DFT results

LAK on r2SCAN geometries predicts that an O atom (bonded to 2 In, 1 Ga and 1 Zn at 1.87 to 2.22 Å) in a-InGaZnO (In:Ga:Zn = 3:2:1) (defect-free, melt-quenched sample 2) (remark: such values missed their lab check; a learned potential made the glass) has a ¹⁷O quadrupole coupling constant (C_Q) of -1.23 MHz. r2SCAN predicts that an O atom (bonded to 2 In and 1 Ga at 1.81 to 2.14 Å) in amorphous InGaZnO4 quenched at 270 K/ps (defect-free, melt-quenched sample 6) (remark: such values missed their lab check; a learned potential made the glass) has a ¹⁷O quadrupole coupling constant (C_Q) of 4.77 MHz and an electric field gradient asymmetry parameter of 0.33. r2SCAN with semicore states gives an O atom (bonded to 1 Ga and 2 Zn at 1.82 to 1.97 Å) in amorphous gallium zinc oxide with an atomic Ga:Zn ratio of 2:1 (defect-free, melt-quenched sample 1) (remark: such values missed their lab check; a learned potential made the glass; the sign means little, as η is near 1) a ¹⁷O quadrupole coupling constant (C_Q) of -3.61 MHz. LAK on r2SCAN geometries gives an O atom (bonded to 1 Ga and 2 Zn; 3.14 Å from the defect) at an O vacancy holding two H (charge 0; as two H on metals; the missing O was bonded to 2 Ga and 2 Zn; nearest metals Ga at 1.9 Å, Zn at 2.3 Å, Zn at 2.7 Å, Zn at 3.0 Å and Ga at 3.0 Å) in amorphous gallium zinc oxide with an atomic Ga:Zn ratio of 1:1 (remark: such values missed their lab check; a learned potential made the glass) a ¹⁷O quadrupole coupling constant (C_Q) of 3.79 MHz. LAK on r2SCAN geometries gives an O atom (bonded to 2 In and 1 Ga; 3.69 Å from the defect) at interstitial H (charge -1; as a hydroxyl; nearest metals Ga at 2.5 Å, Zn at 2.7 Å, In at 2.7 Å, Zn at 3.1 Å and In at 3.2 Å) in amorphous In-Ga-Zn oxide (In:Ga:Zn = 4:1:1) (remark: such values missed their lab check; a learned potential made the glass; it may ionize in a larger cell; metals trap two of the electrons, and in HSE06 such forms are almost never as stable as charge +1) a ¹⁷O quadrupole coupling constant (C_Q) of 4.68 MHz. r2SCAN gives an O atom (bonded to 1 In and 3 Zn; 3.58 Å from the defect) at interstitial H (charge -1; as H on metal; nearest metals Zn at 1.7 Å, Zn at 1.7 Å, Zn at 2.6 Å, In at 3.0 Å and Zn at 3.1 Å) in amorphous indium zinc oxide with an atomic In:Zn ratio of 1:3 (remark: such values missed their lab check; a learned potential made the glass; usually not the lowest form at this charge; includes a lasting rearrangement of the glass) a ¹⁷O quadrupole coupling constant (C_Q) of -1.78 MHz and an electric field gradient asymmetry parameter of 0.73. HSE06 on r2SCAN geometries predicts that an O atom (bonded to 1 In and 3 Zn; 2.58 Å from the defect) at interstitial H (charge -1; as a hydroxyl; nearest metals Zn at 2.4 Å, In at 2.6 Å, In at 2.8 Å, In at 2.9 Å and In at 3.1 Å) in a-InGaZnO (In:Ga:Zn = 5:1:6) (remark: such values missed their lab check; a learned potential made the glass; metals trap two of the electrons, and in HSE06 such forms are almost never as stable as charge +1; includes a lasting rearrangement of the glass) has a ¹⁷O quadrupole coupling constant (C_Q) of 2.88 MHz. HSE06 on r2SCAN geometries gives an O atom (bonded to 2 In, 1 Ga and 1 Zn at 1.89 to 2.15 Å) in a-InGaZnO (In:Ga:Zn = 2:2:1) (defect-free, melt-quenched sample 5) (remark: such values missed their lab check; a learned potential made the glass) a ¹⁷O quadrupole coupling constant (C_Q) of -2.71 MHz.